Computed values

Cs4K3RbTe4 (P-43m) was studied in GGA-PBEsol, where its polycrystalline shear wave velocity equals 1.161 km/s and its Debye characteristic temperature from elastic data equals 104.2 K.